Crystal  Symmetry  System  Method  Remark  Result
Nb6NiAu  Pm-3, cubic  Pt incorporated on the Ni sublattice (PtNi), sublattice concentration 1/4  MS-PBEl  doubtful: it includes the strain energy of another functional's geometry  substitution energy -1.77 eV
Pb3SeTe2(001) slab  Immm, orthorhombic  film thickness 20.1 Å  r2SCAN meta-GGA  -  electron affinity 4.28 eV
La2AlSi  Pmc21, orthorhombic  -  PET-OMAD-S (machine-learned potential)  -  bulk modulus 57 GPa
HgSe  Pmn21  (100) surface, 3.9 Å film  r2SCAN meta-GGA  -  surface energy 0.07 J/m2
LaZnNiGe2(100) slab  I-4m2, tetragonal  film thickness 8.3 Å  HSE06 hybrid DFT  -  work function 3.88 eV
Mn3Ga2Al2  -  (100) film, thickness t ≈ 8 Å (ordered-cell indices), In substitution at the outermost Al sites  HSE06 hybrid DFT  -  calculated band gap 0.00 eV
Zr3C2N  P-3m1  (10-10) surface, 8.5 Å film  r²SCAN+SOC  -  density of states within about 0.2 eV of the Fermi level 0.553 states/eV per atom
KTlCl4  I41/a, tetragonal  -  WC  -  energy of formation -1.24 eV/atom
Ba5Bi2O2  C2/m, monoclinic  -  HSE06 hybrid DFT  -  calculated band gap 1.42 eV
BaGa2Se4  Cccm, orthorhombic  -  DSH  -  calculated band gap 3.50 eV
RuNiGaAl  Pmmm, orthorhombic  neutral Ni on the Al site (NiAl), pure-element reservoirs, 32-atom supercell  DFT (PBEsol)  -  defect formation energy 1.51 eV
CoSeBr  Pmmn, orthorhombic  neutral Se vacancy (VSe), supercell size: 24 atoms  HSE06 hybrid DFT  -  net spin moment of the cell 6 μB; largest spin moment on one atom 2.394 μB
Y3N2  R-3m, rhombohedral  -  r²SCAN+SOC  -  density of states within about 0.2 eV of the Fermi level 0.581 states/eV per atom
AgSn  I4/m  (100) surface, 5.3 Å film  r2SCAN meta-GGA  -  mean distance to the nearest neighbour 2.897 Å; distance between the film's outermost nuclei 3.315 Å; shortest distance between two atoms 2.874 Å
TiVO4(100) slab  Pmma, orthorhombic  film thickness 3.8 Å  HSE06 hybrid DFT  doubtful  electron affinity 4.35 eV
Nb3C2  P4/mbm, tetragonal  -  HSE06 hybrid DFT  -  calculated band gap 0.00 eV
MgHf2Ir3(110) slab  P4/mmm, tetragonal  film thickness 8.9 Å  r2SCAN meta-GGA  -  surface energy 1.94 J/m2
Ba2CuZn  Amm2  -  DFT (PBEsol)  without LO-TO splitting  top optical phonon 149 cm-1
Ta2NbSi2(100) slab  P4/mbm, tetragonal  film thickness 10.0 Å  DFT (PBEsol)  -  work function 4.54 eV
Cu2I3(010) slab  Cc, monoclinic  film thickness 12.3 Å  DFT (PBEsol)  -  surface energy 0.17 J/m2
Ba2SrPbSe4  P2/m, monoclinic  neutral Sr on the Ba site (SrBa) (site 1 of 2), supercell size: 32 atoms  evGW0@r²SCAN  -  calculated widest gap near the Fermi level 3.447 eV; calculated gap between filled and empty levels 3.447 eV
MoW2Ni3P3  Amm2  -  DFT (PBEsol)  -  energy of formation -0.53 eV/atom
ordered In0.5Ga1.5NAs  R3m, rhombohedral  C incorporated on the N sublattice (CN) (next to 3 Ga and 1 In), sublattice concentration 1/8  r²SCAN+rVV10  doubtful  substitution energy 0.92 eV
HgZn5Se3Te3  P3m1, trigonal  S incorporated on the Se sublattice (SSe) (site 2 of 3), sublattice concentration 1/12  PET-MAD-S 1.6 (machine-learned potential)  -  substitution energy -0.05 eV